DFT results

Fe3Pt (P2/m) by GGA-PBEsol -> density 11.94 g/cm³, mean distance to the nearest neighbour 2.477 Å, lattice constant a 2.581 Å, lattice constant b 4.043 Å, lattice constant c 4.941 Å, β of the conventional cell 102.1 °
CsKPb2Tl2 (P4mm) by r2SCAN meta-GGA -> density 6.877 g/cm³, mean distance to the nearest neighbour 3.382 Å, lattice constant a 5.116 Å, lattice constant c 9.179 Å, mean distance from the Tl site to its 4 nearest neighbours 3.189 Å
BCaCo3Cu (P6/mmm) by GGA-PBEsol -> density 6.588 g/cm³, mean distance to the nearest neighbour 2.226 Å, lattice constant a 4.992 Å, lattice constant c 6.802 Å, mean distance from the Co site to its 2 nearest neighbours 2.002 Å
Ag2Sb2MnSe6 (C2), C2 order with 67% unlike pairs by r2SCAN meta-GGA -> density 6.275 g/cm³, mean distance to the nearest neighbour 2.707 Å
C4Ge3Sn (Pm) by r2SCAN meta-GGA -> density 5.616 g/cm³, mean distance to the nearest neighbour 1.822 Å, lattice constant a 4.765 Å, lattice constant b 2.924 Å, lattice constant c 8.187 Å, β of the conventional cell 94.32 °
O6SnSr2Zr (P4/mmm) by HSE06 hybrid DFT -> density 5.794 g/cm³, mean distance to the nearest neighbour 2.205 Å, lattice constant a 4.111 Å, lattice constant c 8.160 Å, mean distance from the Sr site to its 12 nearest neighbours 2.900 Å
CrH6Mg (R-3) by GGA-PBEsol -> density 2.797 g/cm³, mean distance to the nearest neighbour 1.741 Å, lattice constant a 4.866 Å, lattice constant c 7.153 Å, mean distance from the H site to its 2 nearest neighbours 1.704 Å
Br2Ca2FH (P-4m2) by HSE06 hybrid DFT -> density 3.299 g/cm³, mean distance to the nearest neighbour 2.569 Å, lattice constant a 3.848 Å, mean distance from the Ca site to its 4 nearest neighbours 2.326 Å
Co3Ni3Ru2Ta2Ti2 (P1) by r2SCAN meta-GGA -> density 10.77 g/cm³, mean distance to the nearest neighbour 2.446 Å, lattice constant a 4.721 Å, lattice constant b 4.725 Å, lattice constant c 8.518 Å
SSe6TeZr4 (P3m1) by r2SCAN+D3(BJ) -> density 5.355 g/cm³, mean distance to the nearest neighbour 2.685 Å, lattice constant a 3.792 Å, lattice constant c 24.87 Å, mean distance from the Zr site to its 6 nearest neighbours 2.700 Å
CdLi9Mg2O3 (P-3m1) by r2SCAN meta-GGA -> density 2.215 g/cm³, mean distance to the nearest neighbour 2.199 Å
AsCd2P3PbSn (P1) by r2SCAN meta-GGA -> density 5.530 g/cm³, mean distance to the nearest neighbour 2.562 Å, lattice constant a 6.006 Å, lattice constant b 6.040 Å, lattice constant c 7.308 Å, mean distance from the As site to its 4 nearest neighbours 2.658 Å
GeHf3Si5 (C2) by r2SCAN meta-GGA -> density 8.486 g/cm³, mean distance to the nearest neighbour 2.664 Å, lattice constant a 4.960 Å, lattice constant b 8.614 Å, lattice constant c 6.856 Å, β of the conventional cell 90.04 °
Cu2O5Y2 (P42/m) by GGA-PBEsol -> density 6.123 g/cm³, mean distance to the nearest neighbour 2.026 Å, lattice constant a 6.233 Å, lattice constant c 5.374 Å, mean distance from the Cu site to its 4 nearest neighbours 1.936 Å
AgLi2Na2Rb3Te4 (Fmm2) by HSE06 hybrid DFT -> density 3.825 g/cm³, mean distance to the nearest neighbour 3.024 Å, lattice constant a 9.817 Å, lattice constant b 10.34 Å, lattice constant c 15.98 Å, mean distance from the Ag site to its 9 nearest neighbours 3.689 Å
Cu2KO4P (I-42m) by r2SCAN meta-GGA -> density 4.481 g/cm³, mean distance to the nearest neighbour 1.835 Å, lattice constant a 5.312 Å, lattice constant c 6.860 Å, mean distance from the Cu site to its 4 nearest neighbours 2.137 Å
As2B2In5P5 (Imm2) by r2SCAN meta-GGA -> density 4.882 g/cm³, mean distance to the nearest neighbour 2.380 Å, lattice constant a 3.864 Å, lattice constant b 3.884 Å, lattice constant c 40.80 Å, mean distance from the B site to its 4 nearest neighbours 2.199 Å
MgZrFeGe2 (C2/m) by r2SCAN meta-GGA -> density 6.340 g/cm³, mean distance to the nearest neighbour 2.497 Å, lattice constant a 9.919 Å, lattice constant b 3.973 Å, lattice constant c 9.550 Å, β of the conventional cell 118.2 °
TaWNb2Si4Sb4 (I4mm) by r2SCAN meta-GGA -> density 8.830 g/cm³, mean distance to the nearest neighbour 2.688 Å, lattice constant a 5.167 Å, lattice constant c 16.20 Å, mean distance from the Sb site to its 9 nearest neighbours 3.030 Å
Li2UO4 (Cmmm) by r2SCAN meta-GGA -> density 5.862 g/cm³, mean distance to the nearest neighbour 2.027 Å, lattice constant b 8.384 Å, lattice constant c 3.489 Å, mean distance from the Li site to its 6 nearest neighbours 2.254 Å
BaSrCa4P2As2 (I4mm) by HSE06 hybrid DFT -> density 2.799 g/cm³, mean distance to the nearest neighbour 2.838 Å, lattice constant a 7.111 Å, lattice constant c 14.01 Å, mean distance from the As site to its 4 nearest neighbours 3.053 Å
fluorite-type O2Si by HSE06 hybrid DFT -> density 4.355 g/cm³, mean distance to the nearest neighbour 1.952 Å, lattice constant a 4.508 Å, shortest distance from Si to another atom 1.952 Å; vs observed: O2Si (hexagonal quartz-like): density 2.65 g/cm³
La2Sn3Zn5 (P-4m2) by r2SCAN meta-GGA -> density 6.995 g/cm³, mean distance to the nearest neighbour 2.764 Å, lattice constant a 4.586 Å, lattice constant c 10.85 Å, mean distance from the Sn site to its first shell of neighbours 2.835 Å
HfMnPd (I4mm) by r2SCAN meta-GGA (remark: not the ground state) -> density 11.11 g/cm³, mean distance to the nearest neighbour 2.777 Å, lattice constant a 3.290 Å, lattice constant c 9.385 Å, mean distance from the Mn site to its 10 nearest neighbours 2.869 Å
Al4BaO4Se4Sr (C222) by HSE06 hybrid DFT -> density 3.701 g/cm³, mean distance to the nearest neighbour 2.149 Å, lattice constant a 5.776 Å, lattice constant b 10.56 Å, lattice constant c 10.49 Å, mean distance from the O site to its 2 nearest neighbours 1.780 Å
C16H14IN3S2 (P1) by r2SCAN+D3(BJ) -> density 1.813 g/cm³, mean distance to the nearest neighbour 1.219 Å, lattice constant a 4.012 Å, lattice constant b 7.761 Å, lattice constant c 13.10 Å, mean distance from the S site to its 2 nearest neighbours 1.773 Å
InB3N2Sb2 (Pmm2) by r2SCAN+rVV10 -> density 5.147 g/cm³, mean distance to the nearest neighbour 1.881 Å, lattice constant a 3.489 Å, lattice constant b 6.411 Å, lattice constant c 6.041 Å, mean distance from the Sb site to its 3 nearest neighbours 2.014 Å
K2O6PoZr (Fm-3m) by r2SCAN meta-GGA -> density 5.625 g/cm³, mean distance to the nearest neighbour 2.216 Å, lattice constant a 8.244 Å, mean distance from the Zr site to its 6 nearest neighbours 2.086 Å
B5N2Sb3 (Cm) by r2SCAN meta-GGA -> density 5.701 g/cm³, mean distance to the nearest neighbour 1.840 Å, lattice constant a 10.61 Å, lattice constant b 3.432 Å, lattice constant c 8.130 Å, β of the conventional cell 118.3 °
CoPtSi2W2 (R-3m) by r2SCAN meta-GGA -> density 11.67 g/cm³, mean distance to the nearest neighbour 2.438 Å, lattice constant a 4.220 Å, lattice constant c 18.75 Å, mean distance from the Pt site to its 8 nearest neighbours 2.530 Å
CdMnSSe (Pmm2) by GGA-PBEsol -> density 4.709 g/cm³, mean distance to the nearest neighbour 2.491 Å, lattice constant a 4.139 Å, lattice constant b 4.142 Å, lattice constant c 11.46 Å, mean distance from the Mn site to its 4 nearest neighbours 2.439 Å
C8NbSi2Ti4V (Pm) by r2SCAN meta-GGA -> density 4.121 g/cm³, mean distance to the nearest neighbour 1.943 Å, lattice constant a 5.793 Å, lattice constant b 3.256 Å, lattice constant c 10.42 Å, β of the conventional cell 90.80 °